Computed values

With DD-PBE0, we obtain for interstitial H in a-InGaZnO₄ at a reduced density of 4.75 g/cm³ (N = 168 atoms, sample 6, EF − E_CBM = 0, with respect to ½H₂) (remark: a learned potential made the glass; not checked against measurements; includes a lasting rearrangement of the glass) a formation energy at the most stable site (charge -1, as a hydroxyl beside two trapped electrons) of -1.16 eV.